First-principles data

hydroxylated m-HfO2(-111) slab with 2.3 singly coordinated and 2.3 bridge-bonded OH groups per nm² of surface, Hf atom (in Br3Hf; bonded to 3 Br, and to 3 O of the surface) of the adsorbed product of the step O-H* + HfBr4 → O-HfBr3* + HBr, surface coverage 0.76 nm⁻²
functional: HSE06 ΔSCF on r2SCAN+rVV10 geometries
remark: not checked against measurements; the product may have lower forms; less sure for a transition metal in a compound
core-level Hf 4f7/2 binding-energy shift (relative to Hf bonded to 4 Br in gaseous HfBr4): -2.02 eV